Computed values

* α-Al2O3 (R-3c), C on O's site next to Mg on Al's site, charge 0, spin 1/2, about C1 symmetry, nucleus: Al with 6 O at 1.83 to 1.98 Å, 2.88 Å from the atom with the most spin: DFT-HSE06 (remark: the isotropic part lacks core polarization) smallest-magnitude principal value of the ²⁷Al hyperfine tensor 16.9 MHz, principal ²⁷Al hyperfine coupling of second-largest magnitude 17.7 MHz, largest-magnitude principal value of the ²⁷Al hyperfine tensor 22.3 MHz
* (110)-stacked superlattice of perovskite-structured BaTiO3 and BaSnO3, period of 3 + 1 cation planes, relaxed to zero stress: DFT (LDA) (remark: not checked against measurements) energy measured from the phase-separated perovskites 0.75 BaTiO3 + 0.25 BaSnO3 0.7 meV per formula unit
* α-quartz SiO2(10-10) with 7.6 vicinal silanols per nm², etch step (*O)3Si(OH) + H2O(g) → (*O)2Si(OH)2 + *OH (H2O breaking the Si-O back bond, with a neighbouring group of the surface as the proton's relay), 1.31 nm² cell: HSE06-D3(BJ)//r2SCAN+rVV10 with a CCSD(T) cluster correction (remark: not checked against measurements) E_ads of the reactant (negative if bound) -0.61 eV, reaction energy ΔEr (product relative to isolated reactants) 1.49 eV
* beta-Ga2O3 (No. 12), Mo_{Ga} center, Ga(tetrahedral) site, defect charge +1, total spin moment 2 μB, carrier scattering neglected, nd = 1e20 cm⁻³: r2SCAN + T-matrix and Boltzmann transport (remark: this method missed its lab check on dopants that give free carriers; the defect's scattering is probably a little low; leaves out scattering by the defect's spin or reorientation; the longest shear waves are probably too slow) mean phonon relaxation rate due to defect scattering at 1 THz 2.5 ns⁻¹
* gas-phase dissociative electron attachment e⁻ + SbCl3(OMe2) → SbCl2(OMe2) + Cl⁻: CCSD(T)//ωB97X-D3(BJ) (remark: not checked against measurements) 0 K thermochemical threshold energy -0.10 eV
* zinc-blende GaSb (No. 216), V_{Sb}–Be_{Ga} complex, charge 0, Cs symmetry, atom: the defect's Be, with 3 Sb as neighbours: DFT-r2SCAN on-site force constant along the stiffest axis (all other atoms fixed) 8.34 eV/Å², on-site IFC (intermediate axis, other atoms fixed) 8.31 eV/Å², on-site IFC (softest axis, other atoms fixed) 2.09 eV/Å²
* gas-phase dissociative electron attachment e⁻ + Sc(NH2)(OiPr)2 → Sc(OiPr)2⁻ + NH2: PBE0-D3(BJ)//ωB97X-D3(BJ) (remark: not checked against measurements) 0 K thermochemical threshold energy 3.51 eV
* a free-standing (010) film of 6 cation layers cut from polar orthorhombic (Pca21) HfO2, polar axis c, with 1 × (O replaced by NH) on each face per 26 Å² cell: r2SCAN+rVV10 (remark: not checked against measurements; the bare film is only metastable; sensitive to the arrangement of H) ΔIP vs. bare film (bulk VBM reference, mean of both surfaces) -0.84 eV
* the gas-phase ligand exchange MoO2(CH3)Br + Al(CH3)3 → MoO2(CH3)2 + Al(CH3)2Br: transition-state theory with Eckart tunneling on PW6B95-D3(BJ)//ωB97X-D3(BJ) (remark: not checked against measurements; a lower saddle may exist; overstated, as the saddle lies below the reactants) log10 of the high-pressure-limit rate constant (cm³ molecule⁻¹ s⁻¹) at 100 °C -10.1, log10 of the high-pressure-limit rate constant (cm³ molecule⁻¹ s⁻¹) at 200 °C -11.3, log10 of the high-pressure-limit rate constant (cm³ molecule⁻¹ s⁻¹) at 300 °C -12.1, log10 of the high-pressure-limit rate constant (cm³ molecule⁻¹ s⁻¹) at 400 °C -12.7
* bixbyite O3Sc2, V_{O}–Al_{Sc} complex, C1 geometry, q = +1: DFT-r2SCAN defect bond length d_Al-O (shortest) 1.839 Å, net spin magnetic moment 1 Bohr magnetons
* hexagonal La2O3, Cr_{La} center, net magnetization 2 μB (q = +1), 3 μB (q = 0): DD-r2SCAN (remark: such values missed their lab check) vertical emission energy for radiative electron capture at charge state +1 1.22 eV, E_abs for electron photoemission to the conduction band from q = 0 (vertical) 4.62 eV
* the third transition state in the aqueous cleavage of the Si-C bond of SiF3-CH2F (a cluster model of a low-k film, as made or after a plasma) by F⁻, 3 further explicit waters, etchant at 1 mol/L, associative path; at this point: Si-C breaks and H transfer: ωB97M-V/SMD//B3LYP-D4 Wiberg index of the scissile Si–C bond to the leaving group 0.27, IAO charge on the central Si atom 1.99 e, leaving C atom charge (IAO) -0.39 e
* the reaction SiH3N(CH3)2* → SiH2N(CH3)2* + H* on Si/Ti-terminated Ti5Si3(0001): optB88-vdW//rev-vdW-DF2 (remark: not checked against measurements; the program warned about an electronic state) surface reaction energy ΔE, each adsorbate in its own cell -1.16 eV
* ordered GeSe0.75S0.25 (No. 2), Co_{i} center, alloy with ordered site occupancies, growth conditions best suited to forming the defect, μ_Co − μ_Co(elemental) = -0.9 eV: r2SCAN+rVV10 with HSE06 band edges (remark: a lower state may be missing; not checked against measurements) formation energy E_f of the defect with charge +3 for a Fermi level at the top of the valence band 1.24 eV, formation energy E_f of the defect with charge +2 for a Fermi level at the top of the valence band 1.00 eV, formation energy E_f of the defect with charge +1 for a Fermi level at the top of the valence band 1.18 eV, formation energy E_f of the defect with charge 0 for a Fermi level at the top of the valence band 1.92 eV, formation energy E_f of the defect with charge -1 for a Fermi level at the top of the valence band 2.73 eV, formation energy with the Fermi level at midgap 1.91 eV
* monoclinic O2Zr, threefold-coordinated O site: DFT-HSE06 radial force constant of the shortest O–Zr pair 6.2 eV/Å², O–Zr distance to the 2nd nearest Zr atom 2.06 Å, radial O–Zr force constant kr (2nd closest neighbouring Zr atom) 5.4 eV/Å², 3rd shortest O–Zr interatomic distance 2.15 Å, O–Zr bond-stretching force constant k (3rd closest Zr atom) 3.3 eV/Å²
* gas-phase dissociative ionization e⁻ + PMe2(tBu) → PMe2⁺ + tBu + 2 e⁻: B2GP-PLYP-D3(BJ)//ωB97X-D3(BJ) (remark: not checked against measurements) 0 K thermochemical threshold energy 10.65 eV